Calculated properties

Calculations on Al4P3As in Cm with PBEsol (remark: without LO-TO splitting) yield a top zone-centre optical mode of 430 cm⁻¹.
Calculations on WMo3C4 in Imm2 with PBEsol (remark: without LO-TO splitting) yield a top zone-centre optical mode of 739 cm⁻¹.
With PBEsol, we obtain for Al2NP in R3m (remark: without LO-TO splitting) a top zone-centre optical mode of 638 cm⁻¹.
With SevenNet-0 (machine-learned potential), we obtain for Hf3ZrN4 in Imm2 (remark: without LO-TO splitting) a top zone-centre optical mode of 632 cm⁻¹.
With PBE+D3(BJ), we obtain for Al2PAs in R3m (remark: without LO-TO splitting) a top zone-centre optical mode of 427 cm⁻¹.
With EAM (force field), we obtain for AgCuAl3 in P3m1 (remark: without LO-TO splitting) a top zone-centre optical mode of 288 cm⁻¹.
With PET-OMAD-S (machine-learned potential), we obtain for Sc3In2N5 in C2/m (remark: without LO-TO splitting) a top zone-centre optical mode of 580 cm⁻¹.
With SevenNet-l3i5 (machine-learned potential), we obtain for TaNbP2 in Cm (remark: without LO-TO splitting) a top zone-centre optical mode of 353 cm⁻¹.
With SevenNet-0 (machine-learned potential), we obtain for Ti3CN2 in P-3m1 (remark: without LO-TO splitting) a top zone-centre optical mode of 628 cm⁻¹.
Calculations on FeCoNi2 in Pmm2 with MEAM (force field) (remark: without LO-TO splitting) yield a top zone-centre optical mode of 316 cm⁻¹.
Calculations on WMoSi4 in I41/amd with MACE-MPA-0 (machine-learned potential) (remark: without LO-TO splitting) yield a top zone-centre optical mode of 403 cm⁻¹.
Calculations on L10 PdNi with MACE-MPA-0 (machine-learned potential) (remark: without LO-TO splitting) yield a top zone-centre optical mode of 224 cm⁻¹.